Calculated properties

formula & space group & system & theory & remark & result \\
\hline
amorphous In-Ga-Zn oxide (In:Ga:Zn = 1:1:2) & - & In atom (bonded to 6 O at 2.13 to 2.40 Å), defect-free, quenched sample 2 & HSE06 on r2SCAN geometries & such values missed their lab check, which had only other elements; a learned potential made the glass; the sign means little, as η is near 1 & nuclear quadrupole interaction constant C_Q(¹¹⁵In) 199 MHz \\
surface-bound CH$_3$NH on PtSi (011) in the b < a < c axis setting, Si-terminated & - & - & r2SCAN+rVV10//rev-vdW-DF2 & the same calculation in rev-vdW-DF2 missed its lab check & formation energy relative to CH$_4$(g), NH$_3$(g) and H$_2$(g) -0.41 eV \\
β-Si3N4(0001) with 6.0 Si-H and 6.0 NH per nm² & - & band of the bend of SiH bonded to three N (the lower in wavenumber of 2 such; 15 modes per cell), slab model with a cell area of 1.5 nm² & r2SCAN+rVV10 & such values missed their lab check in r2SCAN+rVV10 & harmonic vibrational frequency of the band's lowest mode 831 cm^-1; harmonic vibrational frequency of the band's highest mode 889 cm^-1; harmonic frequency (E ⊥ surface) 831 cm^-1; harmonic IR band position for light polarized parallel to the surface 857 cm^-1 \\
α-Al$_2$O$_3$ & R$\bar{3}$c & Ir$_{Al}$ center, μ$_{tot}$(q = +1) = 1 μB, μ$_{tot}$(q = 0) = 0 μB & r2SCAN & such energies were too low in their lab check & vertical emission energy for radiative electron capture at charge state +1 4.42 eV; vertical optical ionization energy, electron to the conduction band, initial charge state 0 6.32 eV; classical (Franck-Condon) emission energy for radiative hole capture at charge 0 0.83 eV; vertical photoionisation energy for hole release from charge state +1 2.73 eV \\
diamond cubic Si & Fd$\bar{3}$m & As$_{Si}$-C$_{i}$ associate, charge-state-specific ground-state geometry & HSE06 & - & relaxation volume of the defect with charge 0 8.5 Å³; min. slope of formation energy vs. (001) biaxial tensile strain across orientational variants of the defect, charge 0 -152 meV/%; max. slope of formation energy vs. (001) biaxial tensile strain across orientational variants of the defect, charge 0 108 meV/%; strain sensitivity of the defect formation energy under [110] uniaxial tensile stress, signed minimum over orientations (q = 0) -89 meV/%; rate of change of the formation energy with uniaxial-stress tensile strain along [110], q = 0, highest value over orientations 92 meV/% \\
BHN(CH3)2 adsorbed on W(110) & - & - & rev-vdW-DF2 & - & shortest B–W bond length between adsorbate and surface 2.16 angstrom; shortest H–W bond length between adsorbate and surface 1.94 angstrom; shortest N–W bond length between adsorbate and surface 2.36 angstrom; intramolecular B–H bond length of the adsorbed species 1.30 angstrom; intramolecular B–N bond length of the adsorbed species 1.48 angstrom; intramolecular N–C bond length of the adsorbed species 1.48 angstrom \\
amorphous Ga-Zn oxide (Ga:Zn = 1:2) & - & Ga atom (with a share of the trapped electrons; neighbours O at 1.89, 1.91 and 1.96 Å; nearest metal Zn at 2.38 Å; 5.68 Å from the defect) at interstitial H (charge -1; as a hydroxyl; nearest metals Zn at 2.4 Å, Ga at 2.5 Å, Zn at 2.5 Å, Zn at 2.5 Å and Ga at 3.0 Å) & r2SCAN & a learned potential made the glass; metals trap two of the electrons, and in HSE06 such forms are almost never as stable as charge +1 & defect-induced increase in the s-electron population of the atom's sphere 0.10 \\
aqueous conversion of [Zn(OH)2(H2O)3] (distorted trigonal bipyramidal, singlet) to [Zn(OH)2(H2O)2] (tetrahedral, singlet) & - & balanced with H2O(l) & PBE0-D3(BJ)/SMD//B3LYP-D4 with no outer waters & not checked against measurements & ΔG° at 25 °C -14.4 kJ mol⁻¹ \\
low-density amorphous InGaZnO$_4$ (4.75 g/cm³) & - & In atom (neighbours O at 2.06, 2.09, 2.11 and 2.12 Å; nearest metal Ga at 3.12 Å; 2.24 Å from the defect) at an O vacancy (charge +1; the missing O was bonded to 3 In; nearest metals In at 2.0 Å, In at 2.2 Å, In at 2.3 Å, Ga at 3.3 Å and Ga at 3.7 Å) & HSE06 on r2SCAN geometries & not checked against measurements; a learned potential made the glass; this method's Ga and In couplings were 30 to 70% too small in two measured radicals; the isotropic part lacks core polarization; this form is never the stable one in HSE06 & isotropic hyperfine constant A$_{iso}$ of ¹¹⁵In 448 MHz; principal hyperfine parameter A$_{ii}$ of ¹¹⁵In (smallest in magnitude) 432 MHz; ¹¹⁵In hyperfine coupling tensor principal component (intermediate in magnitude) 435 MHz; ¹¹⁵In A-tensor principal value (largest by absolute value) 476 MHz \\
bare Mo(110) slab & - & reaction Mo(NMe2)4 → C8H23MoN4* + H* (by C-H scission; Mo(NMe2)4 = tetrakis(dimethylamido)molybdenum) at a full inhibitor layer of (dimethylamino)trimethylsilane (bound by SiMe3(NMe2) → SiC5H14N* + ½ H2; 2.0 per nm²), at a gas pressure of 10 Pa, in a 1.54 nm² simulation cell & transition-state theory on r2SCAN+rVV10 & not checked against measurements; with estimated vibrations & Arrhenius E$_a$ of the reaction from the adsorbed state at 250 °C 1.14 eV; base-10 logarithm of the Arrhenius A factor for reaction from the adsorbed precursor state in s⁻¹ at 250 °C 9.4; common logarithm of the forward reaction rate coefficient (per second, from the adsorbed state) at 250 °C -1.5; base-10 logarithm of the reverse rate coefficient in s⁻¹ at 250 °C 7.9; log10 γ (γ = reaction probability per collision) at 250 °C -15.3 \\
amorphous SiO2 with 4.1 OH per nm², carrying the product of Ru(chd)(CO)3 → Ru(chd)(CO)2* + CO & - & reaction Ru(chd)(CO)2* + H2 → RuH(CO)2(chd·H)*, at a gas pressure of 10 Pa, in a 1.45 nm² simulation cell & transition-state theory on r2SCAN+rVV10 & not checked against measurements; one patch of a glass that a learned potential made; the precursor's own reaction is doubtful; the product can fall back, so it assumes a further step that takes 1 s; the slab has a lower form; with estimated vibrations & common logarithm of the net per-site reaction rate in s⁻¹ at 150 °C, competition from other reactions ignored -14.0; common logarithm of the net per-site reaction rate in s⁻¹ at 250 °C, competition from other reactions ignored -11.2; common logarithm of the net per-site reaction rate in s⁻¹ at 350 °C, competition from other reactions ignored -11.1; common logarithm of the net per-site reaction rate in s⁻¹ at 450 °C, competition from other reactions ignored -11.2 \\
single adatom of Mo on Cu(111) with one quarter of its top-layer sites taken by Ru & - & - & PBEsol & the same calculation in r2SCAN+rVV10 missed its lab check on metal adatoms; the added element's arrangement is assumed; one such structure, met by chance & adsorption energy vs. the gas-phase atom in the incorporated or restructured geometry -5.093 eV \\
aqueous half-reaction [WO(OH)2(H2O)3]⁺ + e⁻ ⇌ [W(OH)4(H2O)2] & - & - & LC-ωPBE-D3(BJ)/SMD//B3LYP-D4 with no outer waters and a literature proton hydration energy & the same calculation in ωB97M-V/SMD missed its lab check; the method's mean absolute error on like measurements is 0.44 V & standard electrode potential vs SHE -0.82 V \\
amorphous In-Ga-Zn oxide (In:Ga:Zn = 2:1:1) & - & O atom (bonded to 3 In; 2.88 Å from the defect) at an O vacancy (charge +2; the missing O was bonded to 3 In and 1 Zn; nearest metals In at 2.4 Å, Zn at 2.5 Å, In at 2.6 Å, In at 2.6 Å and In at 3.4 Å) & HSE06 on r2SCAN geometries & such values missed their lab check; a learned potential made the glass & ¹⁷O NMR quadrupolar coupling parameter C_Q 6.76 MHz \\
gas-phase dissociation Me2SO2⁻ (in loosely held pieces) → CH3SO2⁻ + CH3 & - & parent molecule: dimethyl sulfone & ωB97M-V//ωB97X-D3(BJ) & not checked against measurements; the ion is at best metastable; a dipole-bound anion wouldn't show in this basis & fragmentation energy at 0 K 0.14 eV \\
Si at the Ru/TiN coincidence phase boundary, (0001) plane of Ru against the N-terminated (111) plane of TiN & - & 1.01 nm² of interface per solute atom, surface cell ratio 16:13, relative rotation 13.9°, residual TiN strain 0.3% / 0.3% & PBEsol & not checked against measurements; an idealized interface, with no sites tried inside the TiN & solute binding energy at the most stable site relative to a substitutional site in bulk Ru, negative if bound -0.62 eV \\